Q: What does MACE-MPA-0 (machine-learned potential) give for Ga3PAs2 in No. 9?
A: The ΔE_f is -0.38 eV per atom.

Task: estimate the LDA result for a neutral Hf-on-In antisite in Hf4ZnInN2 in No. 187 (32 atoms/cell).
Answer: DOS within ~0.4 eV of E_F 0.459 states/eV per atom